Simulation summary

| Formula | System | Theory | Remark | Result |
|---|---|---|---|---|
| the second transition state in the aqueous cleavage of the Ge-O bond of GeCl(OH)2-OGeH3 (a cluster model of GeO2) by HF with H3O⁺ | 3 further explicit waters, etchant at 1 mol/L, its parts already together, associative path; at this point: H transfer | ωB97M-V/SMD//B3LYP-D4 | - | Ge-O Wiberg bond order (bond to the leaving group) 0.64; central Ge atomic charge (IAO) 1.65 e; IAO charge q(O) of the leaving atom -0.83 e |
| reaction Mo(O)₂(OH)(OMo(O)₂(OH)) + H₂O = 2 Mo(O)₂(OH)₂ in aqueous medium | purely implicit solvation in pure water, undissociated molecules at 1 M | ωB97M-V/C-PCM//B3LYP-D4 | checked against only a few measurements | G(products) − G(reactants) at 25 °C -2.0 kJ mol⁻¹ |